Calculated properties

Crystal  Space group  Functional  Density of states within about 0.4 eV of the Fermi energy [states/eV per atom]
tetragonal Ca$_{3}$Ni$_{4}$Cu$_{4}$  #121  DFT-HSE06  0.268